rubidium zinc bismuth fluoride (RbZnBiF6) (P312, #149) | DFT (LDA) | calculated smallest direct gap: 4.481 eV